[r²SCAN] LaYTa2O8 in P2, +2.4% biaxial strain in the (001) plane, other dimensions held: mean distance to the nearest neighbour = 2.004 Å, shortest distance from Ta to its first shell of neighbours = 1.879 Å, longest distance from Ta to its first shell of neighbours = 2.225 Å
[r²SCAN] NbRu3Si4 in No. 146, using the NbCo3Si4 cell parameters: mean distance to the nearest neighbour = 2.342 Å, mean distance from the Ru site to its 13 nearest neighbours = 2.633 Å
[r²SCAN] Cd2Pb2ZnSe5 in No. 160, using the Cd2Hg2ZnSe5 cell parameters: mean distance to the nearest neighbour = 2.592 Å, mean distance from the Pb site to its 4 nearest neighbours = 2.824 Å
[r²SCAN] Ta4WMoAg2 in No. 38, using the Ta4WMoRu2 cell parameters: mean distance to the nearest neighbour = 2.734 Å, mean distance from the Ag site to its 8 nearest neighbours = 2.805 Å
[r²SCAN] TaPt in No. 51, uniaxial [001] strain of +2%, laterally clamped: mean distance to the nearest neighbour = 2.788 Å, shortest distance from Ta to its first shell of neighbours = 2.788 Å, longest distance from Ta to its first shell of neighbours = 2.970 Å
[HSE06] InAl4P3As2 in Imm2, -3.6% biaxial strain in the (001) plane, other dimensions held: mean distance to the nearest neighbour = 2.344 Å, shortest distance from Al to its first shell of neighbours = 2.308 Å, longest distance from Al to its first shell of neighbours = 2.402 Å
[r²SCAN] Mg2LiNi in No. 123, using the Mg2PdNi cell parameters: mean distance to the nearest neighbour = 2.682 Å, mean distance from the Li site to its 14 nearest neighbours = 2.859 Å
[r²SCAN] SrRuIrAs2 in No. 119, using the BaRuIrAs2 cell parameters: mean distance to the nearest neighbour = 2.650 Å, mean distance from the Sr site to its 22 nearest neighbours = 3.793 Å
[r²SCAN] Ta4Mo3 in No. 191, using the Ta4Cr3 cell parameters: mean distance to the nearest neighbour = 2.560 Å, mean distance from the Mo site to its 4 nearest neighbours = 2.433 Å
[r²SCAN] Lu2O2Se in No. 164, using the Y2O2Se cell parameters: mean distance to the nearest neighbour = 2.390 Å, mean distance from the Lu site to its 4 nearest neighbours = 2.271 Å
[r²SCAN] Au8Sn in I4/mmm, on the lattice of Pt8Sn: mean distance to the nearest neighbour = 2.801 Å, mean distance from the Au site to its 12 nearest neighbours = 2.810 Å
[r²SCAN] MgCN2 in No. 194, [1-100], [0001] shear strain component = +6.75%: mean distance to the nearest neighbour = 1.467 Å, shortest distance from C to its first shell of neighbours = 1.224 Å, longest distance from C to its first shell of neighbours = 1.224 Å
[r²SCAN] RuNi2Cu in No. 187, ε_biax = +1% in the (11-20) plane, all other strains zero: mean distance to the nearest neighbour = 2.532 Å, shortest distance from Ru to its first shell of neighbours = 2.535 Å, longest distance from Ru to its first shell of neighbours = 2.594 Å
[HSE06] CdCN2 in No. 122, ε_biax = +1.5% in the (100) plane, all other strains zero: mean distance to the nearest neighbour = 1.476 Å, shortest distance from N to its first shell of neighbours = 1.224 Å, longest distance from N to its first shell of neighbours = 1.224 Å
[r²SCAN] monoclinic BaPbO3 in C2/m, on the lattice of SrPbO3: mean distance to the nearest neighbour = 2.192 Å, mean distance from the Ba site to its 6 nearest neighbours = 2.598 Å
[r²SCAN] AlB2N3 in P3m1, +2% biaxial strain in the (11-20) plane, other dimensions held: mean distance to the nearest neighbour = 1.612 Å, shortest distance from B to its first shell of neighbours = 1.545 Å, longest distance from B to its first shell of neighbours = 1.729 Å
[PBEsol] InGaBP3 in P3m1, -3% uniaxial strain along [0001], other dimensions held: mean distance to the nearest neighbour = 2.174 Å, shortest distance from B to its first shell of neighbours = 1.913 Å, longest distance from B to its first shell of neighbours = 1.913 Å
[HSE06] ZnHgS2 in No. 31, ε_biax = +1.5% in the (001) plane, all other strains zero: mean distance to the nearest neighbour = 2.432 Å, shortest distance from Zn to its first shell of neighbours = 2.403 Å, longest distance from Zn to its first shell of neighbours = 2.452 Å
[HSE06] Rb2BaSn2Te4 in No. 12, using the Cs2BaSn2Te4 cell parameters: mean distance to the nearest neighbour = 3.184 Å, mean distance from the Rb site to its 14 nearest neighbours = 4.287 Å
[r²SCAN] SiC in No. 136, uniaxial [100] strain of -3%, laterally clamped: mean distance to the nearest neighbour = 1.845 Å, shortest distance from C to its first shell of neighbours = 1.845 Å, longest distance from C to its first shell of neighbours = 1.890 Å
[r²SCAN] Ta2B in No. 160, using the Zr2B cell parameters: mean distance to the nearest neighbour = 2.513 Å, mean distance from the Ta site to its first shell of neighbours = 2.998 Å
[r²SCAN] AgScS2 in P3m1, on the lattice of AgAlS2: mean distance to the nearest neighbour = 2.416 Å, mean distance from the Sc site to its 6 nearest neighbours = 2.501 Å
[r²SCAN] TaNi5 in No. 189, uniaxial [0001] strain of -4.5%, laterally clamped: mean distance to the nearest neighbour = 2.420 Å, shortest distance from Ni to its first shell of neighbours = 2.401 Å, longest distance from Ni to its first shell of neighbours = 2.773 Å
[PBEsol] KLaSe2 in No. 166, using the RbLaSe2 cell parameters: mean distance to the nearest neighbour = 3.122 Å, mean distance from the K site to its 6 nearest neighbours = 3.429 Å